Simulation summary

HSE06 on r2SCAN geometries run on an extra Ni atom in silicon-rich hydrogenated amorphous silicon nitride (SiN:H) with 13% H, charge -1, Fermi level at mid-gap, mean over cells' lowest sites (remark: not checked against measurements; the glass is a bond-switching model; charge or spin leaves the guest in some cells) finished: formation energy with μ_Ni set to the energy of an isolated Ni atom = -1.95 eV
r²SCAN run on amorphous WO3 with one added In atom, charge +3, Fermi level at mid-gap, mean over cells' lowest sites (remark: not checked against measurements; a learned potential made the glass; the glass settled further in some cells) finished: dissolution energy relative to bulk In = -5.20 eV, formation energy with μ_In set to the energy of an isolated In atom = -7.60 eV